[r2SCAN] monoclinic Ti5TaC3 in C2/m: R(450 nm) = 45 %, R(550 nm) = 44 %, R(633 nm) = 44 %, R(650 nm) = 44 %
[r2SCAN+rVV10] monoclinic Sn2SbSe6 in C2/m: R(450 nm) = 34 %, R(550 nm) = 30 %, R(633 nm) = 27 %, R(650 nm) = 27 %
[r2SCAN] Nb5Ir4Pt in P4/mmm: R(450 nm) = 59 %, R(550 nm) = 58 %, R(633 nm) = 54 %, R(650 nm) = 54 %
[r2SCAN] tetragonal YScNb2Ge2 in P4mm: R(450 nm) = 53 %, R(550 nm) = 50 %, R(633 nm) = 49 %, R(650 nm) = 49 %
[r2SCAN] orthorhombic Mg4NiSb in Immm: R(450 nm) = 59 %, R(550 nm) = 60 %, R(633 nm) = 61 %, R(650 nm) = 61 %
[r2SCAN] AuSbO3 in C2/m: R(450 nm) = 17 %, R(550 nm) = 15 %, R(633 nm) = 15 %, R(650 nm) = 14 %
[r2SCAN] trigonal Ta3NbGa2B2 in P3m1: R(450 nm) = 44 %, R(550 nm) = 46 %, R(633 nm) = 48 %, R(650 nm) = 48 %
[r2SCAN] tetragonal HfNiAl2 in P4/mmm: R(450 nm) = 47 %, R(550 nm) = 53 %, R(633 nm) = 53 %, R(650 nm) = 53 %
[r2SCAN] hexagonal NbCo3B2 in P6/mmm: R(450 nm) = 53 %, R(550 nm) = 59 %, R(633 nm) = 61 %, R(650 nm) = 61 %
[r2SCAN] monoclinic La3Ga2Ge2 in C2/m: R(450 nm) = 45 %, R(550 nm) = 47 %, R(633 nm) = 48 %, R(650 nm) = 48 %
[r2SCAN] η-Hf3N2 in R-3m: R(450 nm) = 46 %, R(550 nm) = 50 %, R(633 nm) = 54 %, R(650 nm) = 54 %
[r2SCAN] tetragonal FeCo5Ga4 in P4/mmm: R(450 nm) = 51 %, R(550 nm) = 52 %, R(633 nm) = 51 %, R(650 nm) = 51 %
[r2SCAN] orthorhombic CuMnS2 in Pmma: R(450 nm) = 28 %, R(550 nm) = 27 %, R(633 nm) = 27 %, R(650 nm) = 28 %
[r2SCAN] hexagonal Pd3AgAu3 in P63/m: R(450 nm) = 54 %, R(550 nm) = 58 %, R(633 nm) = 60 %, R(650 nm) = 61 %
[r2SCAN] orthorhombic Ba4Bi3O11 in Amm2: R(450 nm) = 12 %, R(550 nm) = 16 %, R(633 nm) = 16 %, R(650 nm) = 16 %
[r2SCAN] orthorhombic Ba2CuZn3 in Fmmm: R(450 nm) = 55 %, R(550 nm) = 70 %, R(633 nm) = 70 %, R(650 nm) = 70 %
[r2SCAN] tetragonal Ca2NiAu3Al4 in P-4m2: R(450 nm) = 62 %, R(550 nm) = 60 %, R(633 nm) = 63 %, R(650 nm) = 64 %
[r2SCAN+rVV10] monoclinic La4GeBiS2 in P2/m: R(450 nm) = 33 %, R(550 nm) = 31 %, R(633 nm) = 29 %, R(650 nm) = 29 %
[r2SCAN+rVV10] orthorhombic Ba3P3I2 in Pnma: R(450 nm) = 23 %, R(550 nm) = 20 %, R(633 nm) = 17 %, R(650 nm) = 17 %
[r2SCAN] tetragonal BaPd4Ag2 in I4/mmm: R(450 nm) = 45 %, R(550 nm) = 44 %, R(633 nm) = 47 %, R(650 nm) = 47 %
[r2SCAN] tetragonal Hf5Zr2Co2Pd in P4/mbm: R(450 nm) = 52 %, R(550 nm) = 53 %, R(633 nm) = 52 %, R(650 nm) = 52 %
[r2SCAN] Zr3CuZn2 in P4/mmm: R(450 nm) = 49 %, R(550 nm) = 54 %, R(633 nm) = 56 %, R(650 nm) = 56 %
[r2SCAN] tetragonal Y2Sc2Sn2N in I4/mmm: R(450 nm) = 35 %, R(550 nm) = 48 %, R(633 nm) = 47 %, R(650 nm) = 47 %
[r2SCAN] tetragonal La2RhCu3Sb4 in P-4m2: R(450 nm) = 48 %, R(550 nm) = 51 %, R(633 nm) = 54 %, R(650 nm) = 55 %